{"compound": "isolated slab with 6 metal-atom layers built from bulk P42/nmc ZrO₂ in the (110) orientation", "system": "hkl in the 3.6 × 3.6 × 5.2 Å cell setting, 1 H₂O/26 Å² adsorbed on each face", "method": "PBEsol on r²SCAN+rVV10 geometries", "remark": "not checked against measurements; it may have no barrier to the lower form; sensitive to the arrangement of H; only metastable", "magnitude of the difference between its faces' vacuum levels [eV]": 0.08}